DFT results

Task: estimate the r²SCAN+rVV10 result for the reaction Br* + H* → HBr(g) (recombinative desorption) at facing atoms of two dimer rows (Si-Br and Ge-H) on otherwise adsorbate-free Si(001)-(2×1) (lateral cell size 2.36 nm²) (remark: its k-points omit Γ, so the gap may be too wide).
Answer: vacuum-referenced highest occupied level of the unreacted slab -5.26 eV and slab LUMO energy relative to vacuum before the reaction step -4.67 eV